Relaxed structures from a DFT study of an ordered monolayer of the amine C10H6F17N (R-NH2 → RNH2*, R = 1H,1H,2H,2H-perfluorodecyl) on bare Ag(111)

They can include metastable forms, forms that only their symmetry keeps from distorting, and reference structures, such as a clean host or a free molecule. Many lattices were held, and may come from another functional. Learned potentials proposed many of the starting structures, and made any amorphous part.

A slab (16 Ag, 10 C, 17 F, 6 H and 1 N atoms), relaxed in rev-vdW-DF2 with the first 8 atoms held:
50
Lattice="-5.7651 0 0 0 -4.9927 0 0 0 42" pbc="T T F"
Ag -2.882 -3.328 1
Ag 0 -3.328 1
Ag -4.324 -0.832 1
Ag -1.441 -0.832 1
Ag -4.324 -4.161 3.354
Ag -1.441 -4.161 3.354
Ag -2.883 -1.664 3.354
Ag 0 -1.664 3.354
Ag -5.761 -4.963 5.737
Ag -2.874 -4.978 5.695
Ag -4.329 -2.485 5.727
Ag -1.422 -2.48 5.725
Ag -2.863 -3.314 8.052
Ag -4.298 -0.801 8.053
Ag -1.442 -0.811 8.079
Ag -5.752 -3.31 8.158
H -4.369 -1.612 10.644
N -5.754 -3.168 10.653
H -0.828 -2.613 10.849
H -0.145 -4.113 11.018
H -3.695 -3.213 10.957
C -4.544 -2.552 11.198
F -3.059 -0.459 12.537
C -4.602 -2.275 12.709
H -5.434 -1.593 12.948
F -2.241 -2.479 12.953
C -3.32 -1.646 13.208
H -4.766 -3.207 13.273
F -1.508 -4.813 14.721
C -3.353 -1.328 14.739
F -4.268 -0.318 14.911
F -1.12 -1.938 15.273
F -3.812 -2.443 15.385
C -1.999 -0.901 15.404
C -2.103 -0.538 16.934
F -0.243 -4.035 16.971
F -2.97 -4.488 17.069
F -5.63 -1.175 17.467
F -2.602 -1.626 17.589
C -0.74 -0.139 17.614
C -0.853 -4.795 19.149
F -4.812 -3.232 19.239
F -1.739 -3.769 19.305
F -4.347 -0.372 19.658
C -5.27 -4.373 19.828
F -1.325 -0.902 19.806
C -5.36 -4.101 21.368
F -0.529 -3.168 21.65
F -4.154 -3.648 21.784
F -5.651 -0.241 22.04

A slab (16 Ag, 10 C, 17 F, 6 H and 1 N atoms), relaxed in rev-vdW-DF2 with the first 8 atoms held:
50
Lattice="2.8826 4.9927 0 -2.8826 4.9927 0 0 0 42" pbc="T T F"
Ag 0 1.664 1
Ag -1.441 4.161 1
Ag 1.441 4.161 1
Ag 0 6.657 1
Ag 0 3.329 3.354
Ag -1.441 5.825 3.354
Ag 1.441 5.825 3.354
Ag 0 8.321 3.354
Ag -1.445 2.505 5.686
Ag 1.441 2.495 5.674
Ag -2.876 4.982 5.692
Ag -0.011 4.984 5.694
Ag -0.002 1.665 8.001
Ag 1.44 4.155 8.032
Ag -0.004 6.653 8.022
Ag -1.446 4.151 8.116
N -1.339 4.144 10.569
H -0.329 4.164 10.738
H -1.685 6.196 10.696
H -1.703 3.239 10.882
H 2.655 5.183 10.909
C -2.043 5.271 11.181
F 0.011 6.758 12.471
C -1.962 5.414 12.708
H 0.243 1.238 13.015
F 0.273 4.661 13.144
H -2.302 4.498 13.218
C -0.58 5.751 13.229
C -0.624 6.249 14.71
F 1.507 7.303 14.701
F -1.282 7.453 14.7
F -1.371 5.346 15.419
C 0.741 6.443 15.449
F 1.372 5.237 15.513
F 0.07 8.276 16.817
C 0.612 7.029 16.906
F -0.066 2.935 16.971
F -0.232 6.223 17.616
C -0.915 2.144 17.694
F -0.378 0.897 17.802
F -1.564 4.009 19.041
C -1.047 2.751 19.139
F 1.18 3.623 19.226
C 0.304 2.843 19.927
F 0.979 6.964 19.864
F 0.829 1.593 20.065
F -0.268 4.72 21.325
C 0.197 3.453 21.364
F 1.438 3.464 21.904
F -0.612 2.71 22.149

A slab (16 Ag, 10 C, 17 F, 6 H and 1 N atoms), relaxed in rev-vdW-DF2 with the first 8 atoms held:
50
Lattice="2.8826 4.9927 0 -2.8826 4.9927 0 0 0 42" pbc="T T F"
Ag 0 1.664 1
Ag -1.441 4.161 1
Ag 1.441 4.161 1
Ag 0 6.657 1
Ag 0 3.329 3.354
Ag -1.441 5.825 3.354
Ag 1.441 5.825 3.354
Ag 0 8.321 3.354
Ag -0.003 0.011 5.69
Ag -1.433 2.492 5.692
Ag 1.431 2.493 5.692
Ag 0 4.994 5.676
Ag -1.441 4.166 8.016
Ag 1.439 4.163 8.032
Ag 0.001 6.655 8.026
Ag -0.004 1.666 8.103
N 0.152 1.618 10.535
H -1.758 6.887 10.699
H 0.052 0.625 10.77
H -0.734 3.483 10.862
H 1.069 7.089 11.014
C -0.801 2.456 11.265
F 1.574 3.356 12.546
C -0.645 2.453 12.795
H -0.39 1.44 13.147
F -0.047 4.73 13.17
C 0.402 3.425 13.296
H 1.289 7.729 13.28
C 0.783 3.15 14.787
F -1.414 6.956 14.802
F -0.116 9.457 14.777
F -0.386 2.988 15.484
C 1.64 4.23 15.526
F 0.913 5.381 15.594
F 0.012 7.723 16.892
C 2.082 3.82 16.983
F -1.807 5.284 17.065
F 0.96 3.484 17.686
C 2.847 4.937 17.78
F 2.031 6.023 17.895
F -1.626 3.44 19.126
C -2.463 4.511 19.225
F -0.603 6.014 19.329
F 2.197 4.15 19.941
C -1.716 5.632 20.024
F 0.339 1.713 20.169
F -0.359 4.206 21.415
C -1.243 5.224 21.46
F -0.636 6.298 22.018
F -2.289 4.866 22.235

A slab (20 Ag, 10 C, 17 F, 6 H and 1 N atoms), relaxed in rev-vdW-DF2 with the first 10 atoms held:
54
Lattice="-7.2064 2.4964 0 0 -4.9927 0 0 0 42" pbc="T T F"
Ag -2.882 -3.328 1
Ag 0 -3.328 1
Ag -4.324 -0.832 1
Ag -1.441 -0.832 1
Ag -5.765 1.664 1
Ag -1.441 -4.161 3.354
Ag -5.765 -1.664 3.354
Ag -2.883 -1.664 3.354
Ag 0 -1.664 3.354
Ag -4.324 0.832 3.354
Ag -4.341 -2.546 5.72
Ag -1.45 -2.532 5.69
Ag -5.774 -0.028 5.726
Ag -2.888 -0.036 5.691
Ag -7.202 2.446 5.725
Ag -4.315 -0.89 8.05
Ag -2.87 -3.386 8.069
Ag -0.025 -3.385 8.052
Ag -1.471 -0.89 8.083
Ag -5.79 1.624 8.163
H -4.469 1.004 10.514
H -6.505 -0.424 10.649
N -5.426 1.371 10.586
H -0.944 -1.055 10.854
H -5.353 -2.725 11.079
C -6.278 0.424 11.327
C -0.371 -1.383 11.743
F -1.78 -3.319 11.796
H -5.767 0.029 12.219
F -3.236 -1.053 12.276
H -0.144 -0.49 12.35
C -1.244 -2.302 12.571
C -2.431 -1.565 13.269
F -4.062 -3.275 13.455
F -0.492 -2.914 13.559
F -1.91 -0.525 13.987
C -3.327 -2.418 14.234
F -4.951 -0.665 14.344
F -6.253 2.063 14.928
F -2.54 -3.138 15.078
C -4.307 -1.578 15.132
C -5.4 -2.431 15.872
F -3.562 -0.922 16.061
F -6.836 -0.581 16.291
F -4.781 1.528 16.513
F -0.96 -0.543 16.712
C -6.242 -1.631 16.932
C -0.15 0.03 17.646
F -1.782 -3.214 17.943
F -5.404 -1.156 17.898
F -6.76 1.548 18.387
C -1.08 -4.154 18.613
F -1.952 -0.03 19.174
F -0.367 -3.56 19.592

A slab (20 Ag, 10 C, 17 F, 6 H and 1 N atoms), relaxed in rev-vdW-DF2 with the first 10 atoms held:
54
Lattice="-7.2064 2.4964 0 0 -4.9927 0 0 0 42" pbc="T T F"
Ag -2.882 -3.328 1
Ag 0 -3.328 1
Ag -4.324 -0.832 1
Ag -1.441 -0.832 1
Ag -5.765 1.664 1
Ag -1.441 -4.161 3.354
Ag -5.765 -1.664 3.354
Ag -2.883 -1.664 3.354
Ag 0 -1.664 3.354
Ag -4.324 0.832 3.354
Ag -4.34 -2.528 5.688
Ag -1.452 -2.516 5.724
Ag -5.776 -0.032 5.688
Ag -2.884 -0.043 5.722
Ag -0.024 -0.042 5.729
Ag -2.918 -3.367 8.044
Ag -0.005 -3.367 8.056
Ag -4.363 -0.88 8.063
Ag -5.765 1.616 8.084
Ag -1.445 -0.886 8.175
H -2.8 -0.312 10.525
N -1.829 -0.634 10.612
H -0.847 -3.779 10.657
H -6.341 1.879 10.87
H -1.865 -1.527 11.117
C -1.025 -4.632 11.342
F -5.474 -0.834 11.642
C -6.898 2.236 11.756
H -1.552 -4.259 12.235
F -4 -2.982 12.332
H -7.082 1.37 12.413
C -6.023 -1.77 12.503
C -4.852 -2.457 13.275
F -6.766 -1.057 13.428
F -3.462 -0.536 13.553
F -5.386 1.509 14.006
F -2.035 -2.839 14.088
C -4.029 -1.56 14.268
C -2.876 -2.308 15.026
F -4.878 -1.049 15.2
F -1.289 -0.552 15.206
F -3.422 -3.315 15.764
C -2.011 -1.412 15.985
F -0.385 -3.164 16.146
F -6.293 1.643 16.672
F -2.833 -0.701 16.806
C -1.025 -2.227 16.903
C -7.137 1.132 17.613
F -1.767 -2.853 17.863
F -5.629 -0.686 18.071
F -0.54 -0.339 18.279
C -6.249 0.366 18.65
F -5.306 1.223 19.107
F -6.979 -0.071 19.696

A slab (20 Ag, 10 C, 17 F, 6 H and 1 N atoms), relaxed in rev-vdW-DF2 with the first 10 atoms held:
54
Lattice="-7.2064 2.4964 0 0 -4.9927 0 0 0 42" pbc="T T F"
Ag -2.882 -3.328 1
Ag 0 -3.328 1
Ag -4.324 -0.832 1
Ag -1.441 -0.832 1
Ag -5.765 1.664 1
Ag -1.441 -4.161 3.354
Ag -5.765 -1.664 3.354
Ag -2.883 -1.664 3.354
Ag 0 -1.664 3.354
Ag -4.324 0.832 3.354
Ag -4.332 -2.535 5.692
Ag -1.441 -2.55 5.717
Ag -5.784 -0.052 5.724
Ag -2.895 -0.039 5.691
Ag -0.008 -0.031 5.726
Ag -1.47 -0.894 8.048
Ag -2.917 -3.393 8.068
Ag -4.316 -0.895 8.086
Ag -5.762 1.607 8.06
Ag -7.201 -0.878 8.155
H -1.323 -3.964 10.495
N -0.38 -3.562 10.566
H -6.443 2.183 10.74
H -4.923 -0.801 10.899
H -0.494 -2.643 11.008
C -6.719 -1.942 11.371
F -3.85 -2.954 11.724
C -5.458 -1.185 11.787
H -0.032 -4.813 12.269
H -5.729 -0.323 12.422
F -2.754 -0.485 12.496
C -4.513 -2.077 12.566
F -1.538 -2.688 13.277
C -3.445 -1.281 13.379
F -5.216 -2.857 13.47
C -2.393 -2.118 14.187
F -4.125 -0.481 14.253
F -0.978 -0.231 14.577
F -3.028 -3.105 14.875
F -6.787 -0.125 14.992
C -1.552 -1.29 15.229
C -0.411 -2.101 15.944
F -5.986 -2.889 16.189
F -2.403 -0.827 16.185
F -0.986 -3.121 16.643
C -6.737 1.242 16.934
F -5.112 -0.516 17.056
F -3.792 -3.236 17.744
F -0.34 -0.541 17.768
C -5.774 0.391 17.83
C -4.682 1.208 18.599
F -6.52 -0.269 18.76
F -5.242 -2.807 19.343
F -4.021 0.36 19.419

A slab (24 Ag, 10 C, 17 F, 6 H and 1 N atoms), relaxed in rev-vdW-DF2 with the first 12 atoms held:
58
Lattice="-1.4413 7.4891 0 -5.7651 0 0 0 0 42" pbc="T T F"
Ag -5.765 1.664 1
Ag -2.882 1.664 1
Ag -4.324 4.161 1
Ag -1.441 4.161 1
Ag -5.765 6.657 1
Ag -2.882 6.657 1
Ag -4.324 0.832 3.354
Ag -1.441 0.832 3.354
Ag -5.765 3.329 3.354
Ag -2.883 3.329 3.354
Ag -4.324 5.825 3.354
Ag -1.441 5.825 3.354
Ag -5.753 0.039 5.725
Ag -2.842 0.041 5.724
Ag -4.295 2.536 5.692
Ag -1.418 2.542 5.698
Ag -5.738 5.031 5.701
Ag -2.856 5.05 5.736
Ag -5.726 6.701 8.029
Ag -5.725 1.728 8.056
Ag -2.854 1.738 8.069
Ag -4.298 4.201 8.075
Ag -1.396 4.196 8.074
Ag -2.853 6.728 8.162
H -2.917 5.388 10.596
N -2.788 6.406 10.593
H -6.462 6.536 10.629
H -0.286 1.378 10.74
H -3.61 6.817 11.048
F -3.563 1.28 11.336
C -1.546 6.765 11.301
C -5.883 0.765 11.647
F -5.162 3.507 12.109
H -1.412 6.174 12.221
C -4.58 1.202 12.279
H -0.937 0.979 12.355
F -2.533 3.499 12.569
C -4.683 2.583 13.003
F -4.156 0.278 13.217
C -3.35 3.149 13.613
F -4.039 5.417 13.775
F -5.605 2.431 14.004
F -2.737 2.167 14.337
F -1.23 5.057 14.276
C -3.526 4.408 14.542
F -2.688 7.236 15.117
C -2.197 4.9 15.231
F -4.406 4.112 15.54
F -5.824 6.954 15.805
C -2.334 6.261 16.008
F -1.799 3.936 16.108
C -6.795 6.734 16.738
F -5.913 1.59 16.787
F -3.318 6.131 16.945
C -5.503 0.566 17.567
F -6.375 5.766 17.601
F -4.29 0.875 18.081
F -0.612 0.409 18.582

A slab (24 Ag, 10 C, 17 F, 6 H and 1 N atoms), relaxed in rev-vdW-DF2 with the first 12 atoms held:
58
Lattice="-8.6477 0 0 0 -4.9927 0 0 0 42" pbc="T T F"
Ag -5.765 -3.328 1
Ag -2.882 -3.328 1
Ag 0 -3.328 1
Ag -7.206 -0.832 1
Ag -4.324 -0.832 1
Ag -1.441 -0.832 1
Ag -7.206 -4.161 3.354
Ag -4.324 -4.161 3.354
Ag -1.441 -4.161 3.354
Ag -5.765 -1.664 3.354
Ag -2.883 -1.664 3.354
Ag 0 -1.664 3.354
Ag -2.881 -4.987 5.706
Ag -0.001 -4.976 5.736
Ag -7.219 -2.507 5.734
Ag -4.32 -2.488 5.703
Ag -1.427 -2.501 5.735
Ag -5.757 -0.001 5.701
Ag -7.187 -0.826 8.031
Ag -5.744 -3.333 8.057
Ag -2.894 -3.329 8.068
Ag -4.312 -0.833 8.076
Ag -1.454 -0.829 8.055
Ag -8.633 -3.313 8.191
H -1.389 -3.594 10.629
H -8.51 -0.507 10.617
N -0.371 -3.488 10.7
H -6.439 -4.015 10.787
F -6.363 -1.601 11.012
H -0.199 -2.639 11.249
C -8.429 -4.672 11.345
F -4.148 -4.812 11.423
C -6.957 -4.417 11.676
C -6.261 -0.701 12.059
F -4.207 -1.883 12.231
H -0.315 -4.967 12.263
C -4.727 -0.626 12.368
H -6.856 -3.688 12.493
F -2.473 -3.779 13.11
F -6.872 -1.312 13.153
F -2.115 -0.935 13.562
C -4.334 -0.112 13.798
C -2.798 -4.805 13.95
F -5.034 -3.958 14.064
F -0.413 -3.188 14.574
F -4.684 -1.058 14.713
F -0.105 -0.311 15.169
C -2.312 -4.41 15.392
C -0.76 -4.148 15.486
F -2.973 -3.275 15.765
F -6.888 -2.623 16.063
F -2.626 -0.419 16.259
F -6.703 -4.677 16.826
C -0.248 -3.675 16.889
C -7.341 -3.496 16.99
F -0.815 -2.471 17.187
F -0.613 -4.584 17.837
F -7.051 -3.013 18.217

A slab (24 Ag, 10 C, 17 F, 6 H and 1 N atoms), relaxed in rev-vdW-DF2 with the first 12 atoms held:
58
Lattice="-1.4413 7.4891 0 -5.7651 0 0 0 0 42" pbc="T T F"
Ag -5.765 1.664 1
Ag -2.882 1.664 1
Ag -4.324 4.161 1
Ag -1.441 4.161 1
Ag -5.765 6.657 1
Ag -2.882 6.657 1
Ag -4.324 0.832 3.354
Ag -1.441 0.832 3.354
Ag -5.765 3.329 3.354
Ag -2.883 3.329 3.354
Ag -4.324 5.825 3.354
Ag -1.441 5.825 3.354
Ag -5.743 0.044 5.699
Ag -2.854 0.039 5.691
Ag -4.299 2.536 5.702
Ag -1.417 2.552 5.732
Ag -5.753 5.03 5.723
Ag -2.844 5.032 5.725
Ag -4.288 4.207 8.042
Ag -5.723 1.701 8.07
Ag -2.86 1.705 8.07
Ag -1.41 4.231 8.149
Ag -5.724 6.721 8.052
Ag -2.855 6.729 8.072
H -1.421 2.877 10.568
N -1.429 3.904 10.557
H -6.49 6.461 10.685
H -5.154 4.281 10.822
H -2.342 4.195 10.921
C -6.096 4.434 11.383
F -4.079 6.699 11.423
C -6.322 5.924 11.639
F -4.399 1.32 11.981
H -6.008 3.901 12.345
H -1.45 6.07 12.269
C -5.125 6.553 12.318
F -1.719 1.197 12.937
C -3.989 0.452 12.966
F -2.802 3.466 13.254
F -4.649 5.741 13.337
C -2.818 1.125 13.749
F -5.021 0.264 13.848
C -3.125 2.59 14.257
F -4.449 2.73 14.527
F -2.52 0.343 14.826
F -1.442 5.089 14.899
F -1.039 2.5 15.393
C -2.311 2.965 15.547
F -3.502 5.018 15.74
C -2.245 4.501 15.841
F -2.892 2.348 16.618
F -5.863 6.592 16.726
F -2.204 7.184 16.977
C -1.68 4.857 17.26
C -1.233 6.349 17.416
F -6.36 4.073 17.532
F -2.648 4.614 18.187
F -6.766 6.599 18.723
